At the SevenNet-0 (machine-learned potential) level, Cd on the Sn site (Cd_Sn) (site 2 of 3) in Sn4IrRh3Ba2 (space group P-4m2) (1-in-16 replacement) shows a ΔE_sub of 0.72 eV. According to HSE06, a neutral Cr interstitial in TaCr3S8 (space group R-3m) (24-atom cell) has a total spin magnetic moment of the cell of 20.07 Bohr magnetons and a largest local spin magnetic moment μ_spin of 2.925 Bohr magnetons. According to MEAM (force field), a (10-10)-oriented surface of Ni3Pt (space group R-3m) (slab thickness = 4.5 Å) has a γ_surf of 1.77 J/m2. According to PBEsol, a (001)-oriented surface of ZnAg6Au5 (space group Immm) (slab thickness = 18.1 Å) has an E_vac − EF of 4.73 eV. According to r²SCAN, Ca on the Ti site (Ca_Ti) in AlTi2C MAX phase (1-in-16 replacement) has a DOS near EF (about ±0.4 eV) of 0.435 states/eV per atom. According to HSE06, CuPdLaCa (space group Amm2) has a DOS near EF (about ±0.4 eV) of 0.556 states/eV per atom. At the r2SCAN+D3(BJ) level, an isolated sheet of Pt2TiHfSe8 (space group C2) (2L) shows a calculated minimum direct band gap of 0.942 eV. According to DD-RSH-CAM, SnGeO2 (space group P4/nmm) has a calculated largest gap near EF of 1.360 eV and a calculated E_gap (HOMO-LUMO) of 1.360 eV. At the HSE06 level, a (100)-oriented surface of Zn2Hg2MgTe5 (space group I-4m2) (slab thickness = 8.9 Å) shows an electron affinity of 3.80 eV. At the PET-OMAD-S (machine-learned potential) level, MoW2Ta (space group Fm-3m) shows an E_form of -0.05 eV atom⁻¹. At the BEEF-vdW level, a (001)-oriented surface of Cu2AgAu2Pd2 (space group C2/m) (slab thickness = 11.8 Å) shows a γ_surf of 1.17 J/m2. According to r²SCAN, W on the Mo site (W_Mo) (next to 2 Mo, 6 Si and 4 Ta) in TaMo2TiSi4 (space group Pmm2) (1-in-8 replacement) has an a-axis length of 3.112 angstrom, a lattice constant b of 7.947 angstrom, a lattice constant c of 4.804 angstrom, a mean dopant–neighbour distance over the 12 closest atoms of 2.779 angstrom and a change in average atomic volume of 0.033 %. At the HSE06 level, a (0001)-oriented surface of ZrSc3 (space group P6_3/mmc) (slab thickness = 5.1 Å) shows a calculated VBM–CBM gap of 0.00 eV. At the LDA level, a (10-10)-oriented surface of Zn3PdPt2Zr3 (space group P-62m) (slab thickness = 18.6 Å) shows an E_vac − EF of 3.82 eV. According to Hartree-Fock, Sn on the Si site (Sn_Si) in Zr2Ge3SiN8 (space group R3m) (1-in-4 replacement) has a calculated largest gap near EF of 9.351 eV and a calculated E_gap (HOMO-LUMO) of 9.351 eV. According to PBEsol, a (100)-oriented surface of Rh2YB2C (space group I4/mmm) (slab thickness = 5.6 Å) has a DOS near EF (about ±0.2 eV) of 0.392 states/eV per atom. According to HSEsol, the (11-20) surface of Co6PdNi (space group P3m1) (6.3 Å film) (remark: doubtful: it includes the strain energy of another functional's geometry) has a γ_surf of 1.74 J/m2. According to r²SCAN, AlW2NbN4 (space group P3m1) has an E_form of -0.63 eV atom⁻¹. At the rVV10 level, Bi on the Te site (Bi_Te) (site 5 of 6) in Mo3HfSe2Te6 (space group P3m1) (1-in-24 replacement) shows a ΔE_sub of 1.37 eV. According to r²SCAN, vanadium on the Ti site (site 1 of 2) in Pt3Ti3GeSi2 (space group Imm2) (1-in-12 replacement) has a total spin magnetic moment of the cell of 1 Bohr magnetons and a largest local spin magnetic moment μ_spin of 1.244 Bohr magnetons. At the r2SCAN-L level, Mo2WTiSi8 (space group P4/mmm) shows a DOS near EF (about ±0.4 eV) of 0.228 states/eV per atom. At the LDA level, a (001)-oriented surface of GaAgOS (space group P2_1/c) (slab thickness = 5.8 Å) (remark: doubtful: it includes the strain energy of another functional's geometry) shows a γ_surf of 0.62 J/m2. At the HISS+SOC level, La2OSe2 (space group Cmc2_1) shows a calculated VBM–CBM gap of 3.08 eV. At the HSE06 level, a (10-10)-oriented surface of Al6MnSi2 (space group P-62m) (slab thickness = 11.8 Å) shows a calculated VBM–CBM gap of 0.00 eV.